First-principles data

According to harmonic transition-state theory on r2SCAN+rVV10//rev-vdW-DF2, RhH(PF3)4* → RhH(PF3)3* + PF3* on NH-precovered Rh(111) (5.7 NH/nm²) (simulation cell of 1.57 nm² in the surface plane) (remark: the same calculation in rev-vdW-DF2 missed its lab check on clean surfaces' barriers; an adsorbed state may be short-lived; the slab's lower magnetic state isn't used; may be too fast, as any rise to the separated fragments isn't counted) has a log10 of the rate constant of the forward reaction in s⁻¹ at 200 °C of 10.9, a log10 of the rate constant of the forward reaction in s⁻¹ at 300 °C of 11.2 and a log10 of the rate constant of the forward reaction in s⁻¹ at 400 °C of 11.4. According to harmonic transition-state theory on RPBE//rev-vdW-DF2, the reaction Ru(cod)(CO)3* → Ru(CO)3* + cod* on Ru(0001) precovered with 7.5 NH per nm² (1.59 nm² cell, cod: 1,5-cyclooctadiene) (remark: it may split as it lands; the layer has a lower arrangement that the search missed; only an estimate, as no saddle converged; may be too fast, as any rise to the separated fragments isn't counted; the reactant is unbound in this method, so this means little) has a log10 of the rate constant of the forward reaction in s⁻¹ at 200 °C of 4.4, a log10 of the rate constant of the forward reaction in s⁻¹ at 300 °C of 6.4 and a log10 of the rate constant of the forward reaction in s⁻¹ at 400 °C of 7.9.